- amorphous SiO2 with 4.1 OH per 100 Å² of surface, reaction [C6H4N3]* + HfCp(NMe2)3 → NMe2* + [C6H4N3]Hf(C5H5)(NMe2)2 (HfCp(NMe2)3 = (cyclopentadienyl)tris(dimethylamido)hafnium) at a full inhibitor layer of benzotriazole (bound by benzotriazole + OH* → C6H4N3* + H2O; 2.1 per nm²), in-plane cell area 1.45 nm²: ωB97M-V//r²SCAN+rVV10 (remark: not checked against measurements; one patch of a glass that a learned potential made; the slab has a lower form) reaction energy (from the separated reactants to the adsorbed products) -1.66 eV
- gas-phase reaction TeH(iBu) → TeH2 + Me2C=CH2: ωB97M(2)//PBE0-D3(BJ) (remark: not checked against measurements) activation enthalpy at 298 K (one step) 221.5 kJ/mol
- splitting of CH3CCHC(CH3)O* into CH3CCH* and CH3CO* on the CoSi2(111) surface with silicon as the outermost layer: rev-vdW-DF2 (remark: this method missed its lab check) activation barrier from the adsorbed reactant 0.52 eV
- tetragonal Ta5As4 in I4/m, #87, cell and coordinates from the r²SCAN meta-GGA: LAK + Boltzmann transport with a constant relaxation time (remark: the same calculation in r2SCAN missed its lab check on Hall coefficients for a constant mean free path; so anisotropic that a polycrystal's value can lie far from the mean) ordinary weak-field Hall coefficient at 295 K (negative if electron-like) (field along a) 0.014 ×10⁻¹⁰ m³/C, ordinary weak-field Hall coefficient at 295 K (negative if electron-like) (field along c) -37.4 ×10⁻¹⁰ m³/C, ordinary weak-field Hall coefficient at 295 K (negative if electron-like) (averaged over directions) -12.4 ×10⁻¹⁰ m³/C